Simulation summary

compound & space group & functional & result \\
\hline
LaBi2GaBr3 & P4/mmm & PBEsol & volume 33 Å³/atom \\
HfZrGe2O8 & I-4 & MACE-MPA-0+D3(BJ) (machine-learned potential) & polycrystalline transverse sound velocity 3.642 km/s; Debye temperature from elastic wave velocities 553.0 K \\